Within HISS, an O vacancy plus N close to the interface between amorphous HfO₂ and a WS₂ monolayer (1.1 Å into the amorphous HfO2 from interface 1) (remark: one site in one model; the defect moves or rebonds away from this site; the same calculation in HSE06 missed its lab check) is found to have a +3/+1 transition energy above the valence-band top of single-layer WS₂ of 0.38 eV.